Simulation summary

formula; space group; system; measured; theory; result
Be9MgGa2; P-62m; -; -; PBE; calculated band gap 0.00 eV
(001)-oriented NaCl-type GaN surface; -; 12.8 Å thick; GaN (P63mc): electron affinity 4.1 eV; HSE06; electron affinity 4.15 eV